DFT results

formula, space group, case, method, remark, result
cesium manganese telluride Cs2Mn3Te4, #72, "As atom occupying a Te lattice site, 1 in every 16 substituted", LDA, "not the ground state; doubtful: the moment doesn't fit the electron count, so bands are partly filled on this k-mesh", total magnetic moment per cell 58.64 μB; maximum atom-resolved spin moment 4.620 μB
yttrium scandium indium nitride YSc4In2N7, #12, "Pb atom occupying a Sc lattice site (site 2 of 2), 1 in every 8 substituted", r²SCAN+rVV10, -, total magnetic moment per cell 1 μB; maximum atom-resolved spin moment 0.188 μB
TaW3Se7Te, P3m1, "Mo substituting for W (site 1 of 3), 16.7% Mo", LDA, -, total magnetic moment per cell 0.001 μB; maximum atom-resolved spin moment 0.001 μB
3R-GaAgO2, -, "Ge atom occupying an Ag lattice site, 1 in every 7 substituted", r²SCAN+D3(BJ)-ATM, -, total magnetic moment per cell 1 μB; maximum atom-resolved spin moment 0.163 μB
chalcopyrite AgInS2, I-42d, "Nb substituting for Ag, 1 in 8", r²SCAN, "doubtful: the moment doesn't fit the electron count, so bands are partly filled on this k-mesh", total magnetic moment per cell 0.817 μB; maximum atom-resolved spin moment 0.750 μB
gamma-InSe, R3m, "Be substituting for Se (site 1 of 2), 1 in 14", DD-r²SCANH, -, total magnetic moment per cell 2 μB; maximum atom-resolved spin moment 0.414 μB
barium molybdenum oxide Ba3MoO6, #12, "P atom occupying an O lattice site (4-fold site), 1 in every 18 substituted", r²SCAN+D3(BJ)-ATM, -, total magnetic moment per cell 1 μB; maximum atom-resolved spin moment 0.512 μB
AgNiSO4F, P-1, "neutral O vacancy (site 2 of 4), 32-atom cell", r²SCAN, -, total magnetic moment per cell 0.000 μB; maximum atom-resolved spin moment 1.722 μB
Sr2Zn2P3, P-1, "Sn substituting for P (4-fold site), 1 in 12", HSE06, doubtful, total magnetic moment per cell 0.499 μB; maximum atom-resolved spin moment 0.129 μB
rubidium potassium sodium arsenide RbK3Na2As2, #156, "neutral H interstitial, 32-atom host supercell", HSE06, doubtful, total magnetic moment per cell 1 μB
Rb2MnCl6, Fm-3m, "I substituting for Cl, 1 in 24", HLE16, -, total magnetic moment per cell 12 μB; maximum atom-resolved spin moment 3.865 μB
LuPO4, #88, "neutral Li interstitial, 24-atom host supercell", r²SCAN, -, total magnetic moment per cell 1 μB; maximum atom-resolved spin moment 0.155 μB